tetragonal Zn2STe (P-4m2, No. 115); DFT (LDA); calculated direct band gap: 0.879 eV
orthorhombic InGaPSb (Pmm2, No. 25), -1.5% axial strain in the [100] direction; SCAN0; calculated direct band gap: 1.315 eV
trigonal MgRh3In2 (P-3m1, No. 164); MACE-MPA-0 (machine-learned potential); mean atomic volume: 16.5 Å³/atom
tetragonal GaAl2As2Sb (I-4m2, No. 119), uniaxially strained by +2.25% along [100], zero transverse strain; PET-OMat-S (machine-learned potential); strain energy Es: 4.301 meV per atom; applied uniaxial stress (σ > 0 for tension): 2.331 GPa